Task: estimate the DFT (r2SCAN) result for CoIr3Sb4S4 (R3).
Answer: cell volume per atom 18.2 Å^3/atom

Task: estimate the hybrid DFT (HSE06) result for InAl3P2As2 (Cmm2).
Answer: cell volume per atom 22.9 Å^3/atom

Task: estimate the DFT (PBEsol) result for MgZnO2 (P4/nmm) (at 8 GPa).
Answer: cell volume per atom 9.2 Å^3/atom

Q: What does vdW-DF3-opt1 give for TaNbAsN (Pmm2)?
A: The cell volume per atom is 14.1 Å^3/atom.